DFT results

| compound | space group | system | theory | result |
|---|---|---|---|---|
| Na2PdAs2 | Cmcm | - | r²SCAN+rVV10 | modulus of rigidity 10 GPa; tensile modulus 28 GPa |
| CsFeO2 | Fd-3m | element: Fe | PBEsol+U+V (U and V by linear response) | maximum atomic moment m_max within PBEsol+U+V 3.55 Bohr magnetons |
| PdZr2O5 | Cmmm | - | DFT (r2SCAN) | ρ_calc 5.19 g/cm3; energy above the convex hull of competing phases 182 meV atom⁻¹; cohesive energy per atom 6.47 eV atom⁻¹ |
| CsSnI3 | P4/mbm | - | r²SCAN+rVV10 | E_f -1.05 eV atom⁻¹ |
| Ba2TaMoO6 | P-6m2 | - | DFT (r2SCAN) | ρ_calc 7.33 g/cm3; energy above the convex hull of competing phases 70 meV atom⁻¹; cohesive energy per atom 6.39 eV atom⁻¹ |
| RbNi2O4 | P21/m | - | DFT (r2SCAN) | ρ_calc 4.82 g/cm3; energy above the convex hull of competing phases -25 meV atom⁻¹; cohesive energy per atom 4.32 eV atom⁻¹ |
| W3Ir | P63/mmc | - | DFT (r2SCAN) | net magnetic moment μ 0.00 μB per atom |
| Hf2NbN2 | I4/mmm | - | DFT (r2SCAN) | modulus of rigidity 123.4 GPa; tensile modulus 316 GPa |
| MnNi2Be2 | I4mm | - | r²SCAN+rVV10 | net magnetic moment μ 0.00 μB per atom |
| ordered CoSb0.5As2.5 | C2/m | - | DFT-PBE | energy above the convex hull of competing phases 35 meV atom⁻¹ |
| CsTl4BrF4 | Cmmm | gap: HSE06, wavelength: 589, thickness: 500 | r²SCAN+rVV10 with independent particles and HSE06's gap | ε∞ (IPA) 3.93 |
| Li2Ba3Cd2S6 | P-3m1 | - | r²SCAN+rVV10 | ρ_calc 4.14 g/cm3; cohesive energy per atom 4.01 eV atom⁻¹ |
| sodium magnesium fluoride (NaMgF3) | Im-3 | - | hybrid DFT (HSE06) | calculated band gap 9.08 eV |
| PdBrCl | C2/m | - | hybrid DFT (HSE06) | calculated band gap 2.02 eV |
| PdPtAl | Pnma | - | DFT-PBE | K0 177 GPa |
| CsZn4SbAs2 | R-3m | - | DFT (r2SCAN) | E_f -0.32 eV atom⁻¹ |